Simulation summary

isolated Be⁰–Sc⁰ atom pair, lowest-energy state found, zero impact parameter, as a function of c.m. collision energy | scalar-relativistic ωB97M-V (remark: not checked against measurements) | r$_{min}$ at 1000 eV 0.2816 Å | r$_{min}$ at 3000 eV 0.1595 Å
amorphous Al2O3 with 7.2 OH per nm², reaction Mo(C6H6)2 → Mo(C6H6)* + C6H6, 1.11 nm² cell, gas at 10 Pa | transition-state theory on r2SCAN+rVV10 (remark: this method missed its lab check on sticking probabilities; a higher saddle may lie on the way; a lower path may exist; an upper limit; one patch of a glass that a learned potential made; the slab has a lower form) | Arrhenius activation energy for reaction from the adsorbed state (250 °C) 1.76 eV | log10(A / s⁻¹) for the reaction from the adsorbed state at 250 °C 13.5 | log10(k/s⁻¹) from the adsorbed state at 250 °C -3.5